barium ruthenium antimonide BaRu₂Sb₂ (I4/mmm) by DFT-r2SCAN -> ρ(300 K) 33.3 μΩ cm
MgAg₂GeS₄ (I-42m) by DFT-PBEsol -> bulk modulus 65 GPa
PtH2Br2 (Cmmm) by r²SCAN+D3(BJ) -> V/N 18.0 Å³ per atom
Ba-Sr-Al compound BaSr₃Al₈ (P3m1) by PET-OMat-S (machine-learned potential) -> Hill-averaged shear modulus G_H 33.09 GPa, Young's modulus (Voigt–Reuss–Hill average) 79.26 GPa, elastic modulus C11 94.98 GPa, elastic modulus C12 13.39 GPa, elastic modulus C13 23.18 GPa, elastic modulus C33 83.57 GPa
Y₃Cu₃SiGe₂ (P-62m) by PET-OMat-S (machine-learned potential) -> E_form -0.65 eV/atom
AlB₂N₃ (Cm), -3% [100] uniaxial strain by rev-vdW-DF2 -> strain-induced change in total energy 6.279 meV/atom, uniaxial stress (tension positive) -7.579 GPa
MoCo2 (Cmcm) by DFT (LDA) -> DOS within ~0.2 eV of E_F 1.144 states/eV per atom
Ge₃Si₃C₂ (Pmm2) by r²SCAN+SOC (remark: doubtful: the gap is so narrow that the bands may be crossed or inverted) -> calculated band gap 0.08 eV
Zr-Ta-Ir-Rh compound Zr₆Ta₃Ir₂Rh (Cmmm), +2.25% (100) biaxial strain by PET-OMAD-S (machine-learned potential) -> V/N 18.8 Å³ per atom
CaAsS3 (R-3) by r²SCAN+D3(BJ) -> V/N 24.7 Å³ per atom
Hf₂Nb₂CN₃ (P-3m1) by OFR2 -> E_form -1.39 eV/atom
Sr-Mg-Ag-Zn compound SrMgAg₂Zn₂ (P-3m1) by DFT-r2SCAN -> ρ(300 K) 10.4 μΩ cm
Hf2NbC3 (C2/m) by DFT-r2SCAN -> DOS within ~0.4 eV of E_F 0.237 states/eV per atom
calcium palladium aluminum germanide Ca₃PdAl₃Ge₂ (P-62m) by DFT-PBEsol -> bulk modulus 71 GPa
Ti-Fe-Ru-Pd compound Ti₈FeRuPd₂ (I4/mmm) by DFT-PBEsol -> E_form -0.43 eV/atom
Hg₂Mg₂Se₃Te (P-4m2), -1.6% (100) biaxial strain by DFT-HSE06 -> V/N 28.7 Å³ per atom